First-principles data

| formula | space group | case | theory | remark | result |
|---|---|---|---|---|---|
| HfO2 | Pca21 | Ta on Hf's site, net spin 1 μB at charge 0 and 2 μB at charge -1 | DD-r2SCAN | such values missed their lab check | E_rel (q = 0, from the q = -1 geometry) 0.94 eV; mean number of phonons emitted (Huang–Rhys factor) on relaxing in charge state 0 from the charge -1 geometry 16; effective phonon energy ħΩ in charge state 0, along the 0/-1 configuration coordinate 50 meV; E_rel (q = -1, from the q = 0 geometry) 0.87 eV; mean number of phonons emitted (Huang–Rhys factor) on relaxing in charge state -1 from the charge 0 geometry 16; effective phonon energy ħΩ in charge state -1, along the 0/-1 configuration coordinate 48 meV |
| monoclinic zirconia | - | Re incorporated on the Zr sublattice, net spin 2 μB at charge -1 and 1 μB at charge -2, in a metastable form at charge -1 | r²SCAN | one charge is never the lowest (negative U); the spin is unsure; such values missed their lab check | E_rel (q = -1, from the q = -2 geometry) 0.87 eV; mean number of phonons emitted (Huang–Rhys factor) on relaxing in charge state -1 from the charge -2 geometry 30; effective phonon energy ħΩ in charge state -1, along the -1/-2 configuration coordinate 22 meV; effective phonon energy ħΩ in charge state -2, along the -1/-2 configuration coordinate 23 meV |
| β-silicon nitride | P63/m | Mn incorporated on the Si sublattice, net spin 3 μB at charge 0 and 4 μB at charge -1 | DD-r2SCAN | such values missed their lab check | E_rel (q = 0, from the q = -1 geometry) 0.80 eV; mean number of phonons emitted (Huang–Rhys factor) on relaxing in charge state 0 from the charge -1 geometry 11; effective phonon energy ħΩ in charge state 0, along the 0/-1 configuration coordinate 62 meV; E_rel (q = -1, from the q = 0 geometry) 0.90 eV; mean number of phonons emitted (Huang–Rhys factor) on relaxing in charge state -1 from the charge 0 geometry 13; effective phonon energy ħΩ in charge state -1, along the 0/-1 configuration coordinate 63 meV |
| 4H-silicon carbide | P63mc | interstitial H atom, net spin 1 μB at charge 0 and 0 μB at charge -1, in a metastable form at charge -1 | DD-r2SCAN | one charge is never the lowest (negative U); such values missed their lab check | E_rel (q = 0, from the q = -1 geometry) 0.65 eV; mean number of phonons emitted (Huang–Rhys factor) on relaxing in charge state 0 from the charge -1 geometry 9.8; effective phonon energy ħΩ in charge state 0, along the 0/-1 configuration coordinate 62 meV; E_rel (q = -1, from the q = 0 geometry) 0.73 eV; mean number of phonons emitted (Huang–Rhys factor) on relaxing in charge state -1 from the charge 0 geometry 10; effective phonon energy ħΩ in charge state -1, along the 0/-1 configuration coordinate 69 meV |
| wurtzite gallium nitride | - | Ag incorporated on the Ga sublattice, net spin 1 μB at charge -1 and 0 μB at charge -2, in a metastable form at charge -1 | HISS | such values missed their lab check | E_rel (q = -1, from the q = -2 geometry) 0.50 eV; mean number of phonons emitted (Huang–Rhys factor) on relaxing in charge state -1 from the charge -2 geometry 8.9; effective phonon energy ħΩ in charge state -1, along the -1/-2 configuration coordinate 48 meV; E_rel (q = -2, from the q = -1 geometry) 0.52 eV; mean number of phonons emitted (Huang–Rhys factor) on relaxing in charge state -2 from the charge -1 geometry 9.2; effective phonon energy ħΩ in charge state -2, along the -1/-2 configuration coordinate 49 meV |
| beta-gallium oxide | C2/m | As incorporated on the O sublattice, on the O site with 3 Ga neighbours at a mean 1.87 Å, net spin 1 μB at charge +2 and 0 μB at charge +1, in a metastable form at charge +2 | DD-r2SCAN | one charge is never the lowest (negative U); such values missed their lab check | E_rel (q = +2, from the q = +1 geometry) 1.09 eV; mean number of phonons emitted (Huang–Rhys factor) on relaxing in charge state +2 from the charge +1 geometry 33; effective phonon energy ħΩ in charge state +2, along the +2/+1 configuration coordinate 27 meV; E_rel (q = +1, from the q = +2 geometry) 1.32 eV; mean number of phonons emitted (Huang–Rhys factor) on relaxing in charge state +1 from the charge +2 geometry 34; effective phonon energy ħΩ in charge state +1, along the +2/+1 configuration coordinate 33 meV |
| α-quartz silica | P3221 | interstitial Pt atom, net spin 0 μB at charge 0 and 1 μB at charge -1 | HISS | one charge is never the lowest (negative U); such values missed their lab check | E_rel (q = 0, from the q = -1 geometry) 2.13 eV |
| InGaZnO4 (IGZO) | P2/m | Sn incorporated on the Ga sublattice next to a missing O atom, with its cations ordered, on the O site with 2 Ga + 2 Zn neighbours at a mean 1.99 Å, net spin 0 μB at charge +3 and 1 μB at charge +2, in a metastable form at charge +3 | HISS | one charge is never the lowest (negative U); the pair isn't bound at some charges; such values missed their lab check | E_rel (q = +3, from the q = +2 geometry) 1.46 eV; mean number of phonons emitted (Huang–Rhys factor) on relaxing in charge state +3 from the charge +2 geometry 71; effective phonon energy ħΩ in charge state +3, along the +3/+2 configuration coordinate 18 meV; E_rel (q = +2, from the q = +3 geometry) 1.66 eV; mean number of phonons emitted (Huang–Rhys factor) on relaxing in charge state +2 from the charge +3 geometry 65; effective phonon energy ħΩ in charge state +2, along the +3/+2 configuration coordinate 23 meV |
| zinc-blende gallium arsenide | - | P incorporated on the Ga sublattice, net spin 0 μB at charge +2 and 1 μB at charge +1 | DD-r2SCAN | such values missed their lab check | E_rel (q = +2, from the q = +1 geometry) 0.20 eV; mean number of phonons emitted (Huang–Rhys factor) on relaxing in charge state +2 from the charge +1 geometry 10; effective phonon energy ħΩ in charge state +2, along the +2/+1 configuration coordinate 19 meV; E_rel (q = +1, from the q = +2 geometry) 0.19 eV; mean number of phonons emitted (Huang–Rhys factor) on relaxing in charge state +1 from the charge +2 geometry 10; effective phonon energy ħΩ in charge state +1, along the +2/+1 configuration coordinate 18 meV |
| alpha-alumina | - | Ir incorporated on the Al sublattice, net spin 0 μB at charge 0 and 1 μB at charge -1 | HSE | such values missed their lab check | E_rel (q = 0, from the q = -1 geometry) 1.84 eV; mean number of phonons emitted (Huang–Rhys factor) on relaxing in charge state 0 from the charge -1 geometry 26; effective phonon energy ħΩ in charge state 0, along the 0/-1 configuration coordinate 65 meV; E_rel (q = -1, from the q = 0 geometry) 1.80 eV; mean number of phonons emitted (Huang–Rhys factor) on relaxing in charge state -1 from the charge 0 geometry 28; effective phonon energy ħΩ in charge state -1, along the 0/-1 configuration coordinate 57 meV |
| Si2N2O | Cmc21 | Sn on Si's site, net spin 1 μB at charge -1 and 0 μB at charge -2 | r²SCAN | one charge is never the lowest (negative U); such values missed their lab check | E_rel (q = -1, from the q = -2 geometry) 1.95 eV; E_rel (q = -2, from the q = -1 geometry) 1.81 eV |
| HfZrO4 (HZO) | Pc | Cu incorporated on the Hf sublattice, net spin 2 μB at charge -1 and 1 μB at charge -2 | DD-r2SCAN | such values missed their lab check | E_rel (q = -1, from the q = -2 geometry) 1.00 eV; mean number of phonons emitted (Huang–Rhys factor) on relaxing in charge state -1 from the charge -2 geometry 20; effective phonon energy ħΩ in charge state -1, along the -1/-2 configuration coordinate 45 meV; E_rel (q = -2, from the q = -1 geometry) 1.05 eV; mean number of phonons emitted (Huang–Rhys factor) on relaxing in charge state -2 from the charge -1 geometry 24; effective phonon energy ħΩ in charge state -2, along the -1/-2 configuration coordinate 38 meV |